marcasite FeTe2 (space group Pnnm), neutral Fe vacancy, 24-atom cell | GGA-PBE (remark: doubtful) | net spin moment of the cell: 0.622 μB
Ge3BrI5 (space group P3m1, trigonal), substitutional In impurity at the Ge site (site 2 of 3), 16.7% In | LDA (remark: doubtful) | net spin moment of the cell: 0.276 μB | largest spin moment on one atom: 0.102 μB
ZrTiS4 (space group P-3m1, trigonal), neutral missing Ti atom, 24-atom cell | HSE (remark: doubtful: the moment doesn't fit the electron count, so bands are partly filled on this k-mesh) | net spin moment of the cell: 0.999 μB | largest spin moment on one atom: 0.138 μB
altaite (lead telluride), substitutional Al impurity at the Pb site, 1 in 16 | GGA-PBEsol (remark: doubtful: the moment doesn't fit the electron count, so bands are partly filled on this k-mesh) | net spin moment of the cell: 0.623 μB | largest spin moment on one atom: 0.076 μB
WMoS2Se2 (space group Pm), V substituting for Mo (site 2 of 2), 1 in 4 | GGA-PBE (remark: doubtful) | net spin moment of the cell: 0.175 μB | largest spin moment on one atom: 0.068 μB
antimony trisulfide (space group C2/m, monoclinic), substitutional Br impurity at the S site (3-fold site), 1 in 18 | PBE+D3(BJ) (remark: doubtful: the moment doesn't fit the electron count, so bands are partly filled on this k-mesh) | net spin moment of the cell: 0.639 μB | largest spin moment on one atom: 0.130 μB
TaNbV2O10 (space group P4, tetragonal), substitutional N impurity at the O site (site 4 of 4), 1 in 20 | GGA-PBEsol (remark: doubtful) | net spin moment of the cell: 0.998 μB | largest spin moment on one atom: 0.473 μB
PZT 50/50 (space group I4mm, tetragonal), substitutional N impurity at the O site (site 1 of 3), 16.7% N | PBE+U | net spin moment of the cell: 1 μB | largest spin moment on one atom: 0.707 μB